First-principles data

| formula | symmetry | system | method | decrease in the HSE06 bandgap due to the G₀W₀ correction [eV] |
|---|---|---|---|---|
| Na2CoH5 | P4/mmm | start: HSE06 | derived from G0W0@HSE06 | -1.05 |